Computed values

Calculations on Pd4AgGa [Cmmm] with DFT-r2SCAN yield a bulk modulus of 162 GPa.